Computed values

DFT-r2SCAN gives SiC (space group P63) a shear modulus of 169 GPa and a Young's modulus of 402 GPa. Measurements on SiC (phase not stated) find a Young's modulus of 480 GPa (whisker). Measurements on SiC (α, P63mc) find a shear modulus of 165 GPa. DFT-r2SCAN gives AlSnPO6 (space group P312) a bulk modulus of 246 GPa. DFT-r2SCAN gives AlLiGe2Si5As2 (space group C2/m, monoclinic) a calculated band gap of 0.60 eV. rVV10 gives In2SbTe4 (space group R-3m, rhombohedral) a net magnetic moment of 0.00 μB/atom. DFT-r2SCAN predicts that IrLaCa3 (space group P4/mmm, tetragonal) has a ratio of the second-greatest to the greatest of the three principal plasma energies of 1, a share of sunlight that a flat surface absorbs of 40 %, a transmittance of daylight through a film 10 nm thick of 43 %, a plasmonic quality −ε1/ε2 at 633 nm of 0.42, a reflectance at 633 nm of 57 % and a contrast of the reflectance between polarisations at 633 nm of 18 points. r2SCAN+D4 gives Zr2AsTe2 (space group R-3m, rhombohedral) a volume of 26.5 Å³/atom. r2SCAN+rVV10 predicts that LiSbSe2 (space group Fd-3m, cubic) has a net magnetic moment of 0.00 μB/atom. r2SCAN+rVV10 gives Hf6Ga3InN6Cl6 (space group P-3, trigonal) a density of 6.85 g/cm³, an energy above competing phases of 73 meV/atom, a cohesive energy of 5.75 eV/atom and a states at Fermi level of 0.11 per eV per atom. DFT-r2SCAN predicts that ZnGa2As2S (space group Imm2) has a volume of 21.8 Å³/atom. DFT-r2SCAN predicts that TlNaS (space group Pnma, orthorhombic) has a volume of 24.8 Å³/atom. DFT-r2SCAN gives YPt3B (space group P4mm) a density of 14.39 g/cm³, an energy above competing phases of -26 meV/atom, a cohesive energy of 6.48 eV/atom and a states at Fermi level of 0.17 per eV per atom. DFT-r2SCAN gives the (0001) surface of In2SnSe4 (space group P-3m1) a surface energy of 0.04 J/m2.